We ran r2SCAN+rVV10 on La-doped tetragonal (P42/nmc) ZrO2 with La on 6.25% of cation sites and compensating vacancies on 1.56% of O sites (on a (111) polar-phase template at -1% epitaxial strain, in its own energetically favored orientation, one Zr30La2O63 quasirandom configuration) and found that its average dynamical charge of La, Born (transverse) is 4.28 e, its average dynamical charge of Zr, Born (transverse) is 5.42 e and its average dynamical charge of O, Born (transverse) is -2.72 e.